| Crystal | Symmetry | System | observed | Theory | Remark | Calculated band gap [eV] |
|---|---|---|---|---|---|---|
| Sc2FeRuIn2 | Amm2, orthorhombic | +3.6% uniaxial strain along [100], other dimensions held | - | N12-SX | doubtful: the k-points may have missed a band edge, or a crossing of bands | 0.72 |
| FeCo3Ga4 | P4/mmm, tetragonal | - | - | PBEsol+SOC | - | 0.00 |
| ordered In0.5Ga0.5Se | P21/m, monoclinic | - | - | hybrid DFT (HSE06) | - | 1.12 |
| MnWPt10 | C2/m, monoclinic | - | - | PBEsol+SOC | not the ground state | 0.00 |
| ScAlO3 | P21/m | -3% biaxial strain in the (100) plane | - | SCAN0 | - | 7.91 |
| YB | R-3m, rhombohedral | - | - | HSE03 | - | 0.00 |
| NbRuAs | F-43m, cubic | - | - | revPBE0 | - | 1.67 |
| TiZrAg | I4mm, tetragonal | - | - | PBEsol+DMFT | - | 0.00 |
| C15 TaV2 | Fd-3m | - | band gap = 0 eV (C-15, a metal, no gap) | hybrid DFT (HSE06) | - | 0.00 |
| Sn4Zn2S3Se3 | P3m1 | - | - | hybrid DFT (HSE06) | - | 0.87 |
| VSnO4 | I41md, tetragonal | - | - | GAM | - | 0.00 |
| NiCuTe | F-43m | - | - | r2SCAN+SOC | - | 0.00 |
| ordered Ga0.8Al0.2As0.6Sb0.4 | R3m, rhombohedral | +2.4% biaxial strain in the (10-10) plane | - | HISS | - | 0.42 |
| lutetium(III) phosphate (LuPO4) | P4/nbm, tetragonal | - | LuPO4 (I41/amd): band gap = 8.3 eV | DFT (r2SCAN) | - | 5.02 |
| YRuSi | P4/nmm, tetragonal | on the lattice of YFeSi | - | hybrid DFT (HSE06) | - | 0.00 |
| Nb2W3Mo4 | P-3m1, trigonal | +1% biaxial strain in the (0001) plane | - | DFT (PBEsol) | - | 0.00 |
| LaYW2N6 | Amm2, orthorhombic | - | - | DFT (LDA) | - | 1.15 |
| magnesium carbodiimide (MgCN2) | R-3m, rhombohedral | - | - | N12-SX | - | 5.27 |
| SrPd2In5 | C2/m | on the lattice of SrCu2In5 | - | HSE03 | - | 0.00 |
| In2SnSe | I-42d, tetragonal | - | - | mBJ | doubtful: so small a gap may close between the k-points | 0.07 |
| RbYIn2Br6 | R3, rhombohedral | on the lattice of RbYIn2Cl6 | - | hybrid DFT (HSE06) | - | 3.21 |
| Ag2Au2SnSb | P4mm | - | - | HISS+SOC | - | 0.00 |
| CuSiPS | R3m, rhombohedral | - | - | B3PW91 | - | 1.40 |
| NiCuAs2 | P-3m1, trigonal | - | - | GAM | - | 0.00 |